Computed values

When a two-dimensional (2D) nanosheet of tetragonal Fe₂PCl [#99] (3-layer-thick film) is calculated with DFT (LDA) (remark: doubtful), the computed band gap Eg is 0.00 eV.
When the (100) surface of orthorhombic GeSiO₄ [#31] (d_slab = 6.9 Å) is calculated with PBE0@PBE, the computed band gap Eg is 3.85 eV.
We ran DFT-PBE on the (112̄0) surface of rhombohedral SnGe [#166] (H-terminated 6.4 Å slab) and found that its computed band gap Eg is 1.08 eV.
When a (110) thin film of SnSeS (film thickness ~8 Å, {100}-oriented with respect to the parent cubic axes) is calculated with DFT-PBE, the computed band gap Eg is 0.69 eV.
We ran DFT (LDA) on orthorhombic SrZn₂Si₂ [#44] and found that its computed band gap Eg is 0.00 eV.
We ran HSE06@PBE on the (110) surface of chalcopyrite AgGaS2 [I-42d] (5.9 Å film) and found that its computed band gap Eg is 2.69 eV. In the lab, bulk AgGaS2 (I-42d) shows a band gap of 2.73 eV (direct).
When the (001) surface of SnS2 [Fd-3m] (10.5 Å film) is calculated with HSE06@PBE, the computed band gap Eg is 1.82 eV. In the lab, bulk SnS2 (P-3m1) shows a band gap of 2.17 eV.
When cubic CaMg₃F₈ [#221] is calculated with DFT-PBE, the computed band gap Eg is 6.10 eV.
We ran DFT (LDA) on rhombohedral NaLiTa₂O₆ [#146] and found that its computed band gap Eg is 3.27 eV.
We ran DFT (LDA) on rhombohedral FeBi₂Se₄ [#166] and found that its computed band gap Eg is 0.00 eV.
We ran DFT (LDA) on AgAlTe2 [I-42d] and found that its computed band gap Eg is 0.96 eV. In the lab, it shows a band gap of 2.27 eV (chalcopyrite, direct).
When the (010) surface of Ca2ZnSn [Amm2] (4.4 Å film) is calculated with DFT (LDA), the computed band gap Eg is 0.00 eV.
When the (001) surface of ZrTi2N3 [Immm] (4.6 Å film) is calculated with DFT-PBE, the computed band gap Eg is 0.00 eV.
We ran PBE+D2 on Al8C4S3O [R3m] and found that its computed band gap Eg is 0.40 eV.
When w-boron nitride [#186] is calculated with DFT-PBEsol, the computed band gap Eg is 4.95 eV. As measured, BN (phase not stated) has a band gap of 5.9 eV (298 K).
When tetragonal TiSnO₄ [#119] is calculated with hybrid DFT (HSE06), the computed band gap Eg is 3.87 eV.